Simulation summary

When FeGeSc (P-62m) is calculated with r2SCAN, the total magnetic moment per atom is 0.00 μ_B/atom.

When lead disulfide (Pa-3) is calculated with rev-vdW-DF2, the total magnetic moment per atom is 0.00 μ_B/atom.

We ran r2SCAN+rVV10 on half-Heusler CoNbSb and found that its total magnetic moment per atom is 0.33 μ_B/atom.

We ran r2SCAN on C<sub>3</sub>GaHf<sub>4</sub> (R-3m) and found that its total magnetic moment per atom is 0.00 μ_B/atom.

We ran r2SCAN on CsIr2Al9 (P6/mmm) and found that its total magnetic moment per atom is 0.00 μ_B/atom.

When Bi<sub>4</sub>Hg<sub>3</sub> (R-3m) is calculated with r2SCAN+D4, the total magnetic moment per atom is 0.00 μ_B/atom.

When ordered Hf<sub>0.25</sub>Ti<sub>0.75</sub>O<sub>2</sub> (Cm) is calculated with r2SCAN+rVV10, the total magnetic moment per atom is 0.00 μ_B/atom.

When HfInO<sub>12</sub>Rb<sub>4</sub>SbZr<sub>2</sub> (P3m1) is calculated with r2SCAN, the total magnetic moment per atom is 0.00 μ_B/atom.